DFT results

## vacancy-compensated La-doped ZrO₂ (monoclinic, P21/c) with 6.25% La on cation sites and 1.56% vacancies on O sites, clamped to the polar phase's (111) plane at 0% biaxial strain, in its own lowest orientation, one quasi-random Zr30La2O63 cell
HSE06 on r2SCAN+rVV10 geometries results
remark: not checked against measurements; the monoclinic phase is strongly distorted
calculated band gap (counting any defect levels): 4.90 eV

## polar orthorhombic (Pca21) HfO₂ with N on 3.12% of the anion sites and F on 3.12% of the anion sites, stress-free, Hf32O60N2F2 cell
HSE06 on r2SCAN+rVV10 geometries results
remark: not checked against measurements
calculated band gap (counting any defect levels): 5.66 eV

## a bilayer of GaSe-type GaInSe2 (Se-In-Ga-Se from the bottom) on SnSe2 in AbC BccB stacking, sites lettered from the bottom, anions in capitals, strained to a common lattice
HSE06 on r2SCAN+rVV10 geometries results
remark: not checked against measurements
calculated band gap: 1.33 eV

## ZrO₂, tetragonal, S.G. P42/nmc, cation sites 12.5% La and 6.25% Mo, stress-free, one quasi-random Zr26La4Mo2O64 cell
DFT-HSE06 results
remark: not checked against measurements; the tetragonal cell is distorted, and is tetragonal only on average
calculated band gap (counting any defect levels): 3.94 eV

## wurtzite GaN with Ca on 8.33% of the cation sites and Nb on 4.17% of the cation sites, stress-free, one quasi-random Ga42Ca4Nb2N48 cell
r2SCAN+rVV10 results
remark: the same calculation in HSE06 missed its lab check
calculated band gap (counting any defect levels): 1.94 eV

## a 6-layer stack of WSe2 in AbA CaC AbA BcB AbA BcB stacking, sites lettered from the bottom, anions in capitals
HSE06 on r2SCAN+rVV10 geometries results
remark: not checked against measurements
calculated band gap: 1.61 eV

## tetragonal P42/nmc HfO₂ with Mg substituting 6.25% of the cation sites and charge-compensating vacancies on 3.12% of the O sites, clamped to the polar phase's (111) plane at -2% biaxial strain, in its own lowest orientation, one quasi-random Hf30Mg2O62 cell
HSE06 on r2SCAN+rVV10 geometries results
remark: not checked against measurements; the tetragonal cell is distorted, and is tetragonal only on average
calculated band gap (counting any defect levels): 6.08 eV

## polar o-ZrO₂ with 3.12% of the cations replaced by Zn and 1.56% of the O sites left vacant as compensation, clamped to the polar phase's (001) plane at -2% biaxial strain, in its own lowest orientation, one quasi-random Zr31ZnO63 cell
HSE06 on r2SCAN+rVV10 geometries results
remark: not checked against measurements
calculated band gap (counting any defect levels): 5.07 eV